Calculated properties

Q: What does rev-vdW-DF2 give for an ordered monolayer of the amine C10H6F17N (R-NH2 → RNH2*, R = 1H,1H,2H,2H-perfluorodecyl) on bare rutile GeO2(110) (3.74 molecules per nm², 2 per cell) (remark: not checked against measurements; sensitive to the slab's thickness)?
A: The average reaction energy per adsorbate (uncoated surface and gas as reference, negative = favourable) is -2.11 eV and the reaction energy per unit area relative to the uncoated surface and gas-phase molecules (negative = favorable) is -7.9 eV/nm².

Q: What does rev-vdW-DF2 give for an ordered monolayer of the alcohol C12H26O (R-OH → RO* + H*, R = dodecyl, H* on a surface anion) on clean RuO2(110) surface (2.55 molecules/nm², 1 per cell) (remark: not checked against measurements; r2SCAN+rVV10's magnetism here may be an artefact; without spin, though the layer may be magnetic)?
A: The average reaction energy per adsorbate (uncoated surface and gas as reference, negative = favourable) is -2.76 eV and the reaction energy per unit area relative to the uncoated surface and gas-phase molecules (negative = favorable) is -7.1 eV/nm².

Task: estimate the r2SCAN+rVV10 on rev-vdW-DF2 geometries result for an ordered monolayer of the carboxylic acid C8H8O2 (R-COOH → RCOO* + ½ H2, R = benzyl) on clean TiN(100) surface (3.2 molecules/nm², 2 per cell) (remark: not checked against measurements).
Answer: average reaction energy per adsorbate (uncoated surface and gas as reference, negative = favourable) -2.98 eV and bare-substrate work function 2.79 eV

Q: What does optB88-vdW on rev-vdW-DF2 geometries give for an ordered monolayer of the silanetriol C6H8O3Si (O-H* + R-Si(OH)3 → O-Si(OH)2R* + H2O, R = phenyl) on 4H-SiC(0001), with one OH on each top Si atom (4.88 molecules per nm², 2 per cell) (remark: not checked against measurements; on the hexagonally stacked one of this polytype's two terraces; the silanes aren't cross-linked)?
A: The average reaction energy per adsorbate (uncoated surface and gas as reference, negative = favourable) is 0.09 eV.

Task: estimate the rev-vdW-DF2 result for an ordered monolayer of the amine C8H19N (R-NH2 → RNH2*, R = octyl) on bare RuAl(110) (3.99 molecules per nm², 1 per cell) (remark: not checked against measurements; r2SCAN+rVV10's magnetism here may be an artefact).
Answer: average reaction energy per adsorbate (uncoated surface and gas as reference, negative = favourable) -1.63 eV, reaction energy per unit area relative to the uncoated surface and gas-phase molecules (negative = favorable) -6.5 eV/nm² and bare-substrate work function 4.96 eV

Task: estimate the BEEF-vdW on rev-vdW-DF2 geometries result for an ordered monolayer of the amine C4H11N (R-NH2 → RNH2*, R = butyl) on bare wurtzite ZnO(10-10) (3.98 molecules/nm², 2 per cell) (remark: not checked against measurements).
Answer: average reaction energy per adsorbate (uncoated surface and gas as reference, negative = favourable) -1.26 eV

Q: What does optB88-vdW on rev-vdW-DF2 geometries give for an ordered monolayer of the phosphonic acid C18H39O3P (R-PO(OH)2 → RPO3H* + ½ H2, R = octadecyl) on clean NiAl(110) surface (4.33 molecules/nm², 1 per cell) (remark: not checked against measurements)?
A: The average reaction energy per adsorbate (uncoated surface and gas as reference, negative = favourable) is -4.58 eV.

Task: estimate the rev-vdW-DF2 result for an ordered monolayer of the alcohol C18H38O (R-OH → RO* + ½ H2, R = octadecyl) on clean Ir(111) (3.93 molecules/nm², 1 per cell) (remark: not checked against measurements; a thicker slab probably binds a little more strongly).
Answer: average reaction energy per adsorbate (uncoated surface and gas as reference, negative = favourable) -1.55 eV and reaction energy per unit area relative to the uncoated surface and gas-phase molecules (negative = favorable) -6.1 eV/nm²

Q: What does BEEF-vdW on rev-vdW-DF2 geometries give for an ordered monolayer of the carboxylic acid C13H23F3O2 (R-COOH → RCOO* + H*, R = 12,12,12-trifluorododecyl, H* on a surface anion) on bare anatase TiO2(101) (2.58 molecules per nm², 1 per cell) (remark: not checked against measurements)?
A: The average reaction energy per adsorbate (uncoated surface and gas as reference, negative = favourable) is -1.82 eV.

Q: What does rev-vdW-DF2 give for an ordered monolayer of the carboxylic acid C7H6O2 (R-COOH → RCOO* + ½ H2, R = phenyl) on bare Ta(110) (3.72 molecules per nm², 2 per cell) (remark: not checked against measurements; a carboxylate has bent over, and binds through its carbon too)?
A: The average reaction energy per adsorbate (uncoated surface and gas as reference, negative = favourable) is -3.68 eV and the reaction energy per unit area relative to the uncoated surface and gas-phase molecules (negative = favorable) is -13.7 eV/nm².

Task: estimate the BEEF-vdW on rev-vdW-DF2 geometries result for an ordered monolayer of the thiol C6H6S (R-SH → RS* + ½ H2, R = phenyl) on clean Ru(0001) (3.97 molecules/nm², 2 per cell) (remark: not checked against measurements; a ring has leant over, and binds through its carbons).
Answer: average reaction energy per adsorbate (uncoated surface and gas as reference, negative = favourable) -1.78 eV

Task: estimate the rev-vdW-DF2 result for an ordered monolayer of the thiol C10H5F17S (R-SH → RS* + ½ H2, R = 1H,1H,2H,2H-perfluorodecyl) on bare Ni(111) (2.75 molecules per nm², 1 per cell) (remark: not checked against measurements).
Answer: average reaction energy per adsorbate (uncoated surface and gas as reference, negative = favourable) -2.35 eV, reaction energy per unit area relative to the uncoated surface and gas-phase molecules (negative = favorable) -6.5 eV/nm² and bare-substrate work function 5.36 eV

Task: estimate the BEEF-vdW on rev-vdW-DF2 geometries result for an ordered monolayer of the sulfonic acid C8H18O3S (R-SO3H → RSO3* + ½ H2, R = octyl) on clean Rh(111) (4.02 molecules/nm², 1 per cell) (remark: not checked against measurements).
Answer: average reaction energy per adsorbate (uncoated surface and gas as reference, negative = favourable) -1.21 eV and bare-substrate work function 5.36 eV

Task: estimate the BEEF-vdW on rev-vdW-DF2 geometries result for an ordered monolayer of the sulfonic acid C18H38O3S (R-SO3H → RSO3* + ½ H2, R = octadecyl) on clean Al(111) (3.63 molecules/nm², 1 per cell) (remark: not checked against measurements; a thicker slab binds a little more weakly).
Answer: average reaction energy per adsorbate (uncoated surface and gas as reference, negative = favourable) -3.28 eV

Q: What does BEEF-vdW on rev-vdW-DF2 geometries give for an ordered monolayer of the phosphonic acid C4H11O3P (R-PO(OH)2 → RPO3H* + ½ H2, R = butyl) on clean Re(0001) (3.81 molecules/nm², 1 per cell) (remark: not checked against measurements)?
A: The average reaction energy per adsorbate (uncoated surface and gas as reference, negative = favourable) is -1.95 eV and the bare-substrate work function is 5.24 eV.

Task: estimate the optB88-vdW on rev-vdW-DF2 geometries result for an ordered monolayer of the carboxylic acid C5H10O2 (R-COOH → RCOO* + H*, R = butyl, H* on a surface anion) on bare tetragonal SrTiO3(001), SrO-ended (4.95 molecules/nm², 3 per cell) (remark: not checked against measurements).
Answer: average reaction energy per adsorbate (uncoated surface and gas as reference, negative = favourable) -2.50 eV